DFT results

Compound; Case; Functional; Remark; Hf 4f7/2 XPS peak position on a binding-energy scale zeroed at the adsorbate-free surface's vacuum level and calibrated with one measured line [eV]
amorphous HfO2 surface with OH at an areal density of 6.7 nm⁻²; "surface Hf atom (bonded to 6 O, and to N of the adsorbate; 3.3 Å below the adsorbate-free surface's top heavy atom) beside intact adsorbed N2H4, adsorbed at a surface density of 0.84 × 10¹⁴ per cm²"; PBEsol ΔSCF on r²SCAN+rVV10 geometries; "its lab check passed, but had no case like this; one small patch, and a learned potential made the glass; its calibration, in a metal, may not carry over; less sure for a transition metal in a compound"; 20.44